formula	space group	system	method	remark	perpendicular strain ε⊥ along the (0001) normal [%]
NbW3S8	P-6m2	(0001) plane strained biaxially by -1%	PBE+D3(BJ)	-	0.283
kagome LuMn6Sn6	P6/mmm	+1% biaxial strain in the (0001) plane	DFT (PBE)	-	-0.384
Li2TaNbO6	R-3	(0001) plane strained biaxially by +2.4%	DFT (PBEsol)	-	-1.679
W3MoS3Se5	P3m1	(0001) plane strained biaxially by -2.4%	PBE+D3(BJ)	-	0.888
GaAlN2	P3m1	(0001) plane strained biaxially by +3%	DFT (PBEsol)	-	-1.600
GeBi2Sb2Te7	P3m1	(0001) plane strained biaxially by +1%	rev-vdW-DF2	-	-1.102
HfSnSSe3	P3m1	(0001) plane strained biaxially by +2%	r2SCAN+D3(BJ)	-	-1.254
ZrMoCS	P-6m2	(0001) plane strained biaxially by +1%	DFT (PBEsol)	-	-0.827
LiCa3MgB3N6	R-3m	(0001) plane strained biaxially by +2.4%	DFT (r2SCAN)	-	-1.383
Ga2SiTe	P3m1	(0001) plane strained biaxially by +2%	PBE+D3(BJ)	-	-0.634
VNiF	R3m	(0001) plane strained biaxially by -2.25%	DFT (PBE)	-	1.271
wurtzite zinc(II) selenide	-	(0001) plane strained biaxially by -0.75%	DFT (PBEsol)	-	0.461
ScGaN2	R-3m	(0001) plane strained biaxially by -0.5%	DFT (PBEsol)	-	0.244
WNbSe2Te2	P3m1	(0001) plane strained biaxially by +0.8%	rev-vdW-DF2	-	-0.405
HfZrSe2Te2	P-3m1	(0001) plane strained biaxially by +3%	r2SCAN+D3(BJ)	-	-1.516
Ge7Si	P3m1	(0001) plane strained biaxially by +1%	DFT (PBE)	-	-0.329
KSrCO3F	P-6m2	+2% biaxial strain in the (0001) plane	DFT (PBE)	-	-0.710
CuAlTi2O6	R3	(0001) plane strained biaxially by -1.2%	DFT (r2SCAN)	-	0.947
Ag3AsSe3	R3c	(0001) plane strained biaxially by -2%	DFT (PBE)	-	4.079
trimanganese tellurate (Mn3TeO6)	R-3	(0001) plane strained biaxially by -1%	DFT (PBE)	not the ground state	1.078
TiSnS4	P3m1	(0001) plane strained biaxially by +1%	PBE+D3(BJ)	-	-0.591
Chevrel-phase BaMo6S8	-	(0001) plane strained biaxially by -1.5%	DFT (r2SCAN)	-	0.588
Mo6Co7	R-3m	(0001) plane strained biaxially by -0.8%	DFT (PBEsol)	-	0.507
Mo2SeS3	P3m1	-0.8% biaxial strain in the (0001) plane	rev-vdW-DF2	-	0.357
Cd2SeTe	R-3m	+2.4% biaxial strain in the (0001) plane	DFT (PBEsol)	-	-2.639
ScAlO3	R32	-2% biaxial strain in the (0001) plane	DFT (PBE)	-	1.544
In3Al3N5P	P3m1	(0001) plane strained biaxially by +1.6%	DFT (r2SCAN)	-	-1.109
Ta2Nb2CN3	P3m1	(0001) plane strained biaxially by +1.5%	DFT (PBE)	-	-0.761
CaGa2	P63/mmc	+1% biaxial strain in the (0001) plane	DFT (r2SCAN)	-	-0.754
WMoSe2Te2	P3m1	+1.5% biaxial strain in the (0001) plane	PBE+D3(BJ)	-	-0.620
CrNi3	R-3m	(0001) plane strained biaxially by -1.2%	DFT (PBE)	-	0.730
GaAl3O6	R-3	-1% biaxial strain in the (0001) plane	DFT (PBEsol)	-	0.504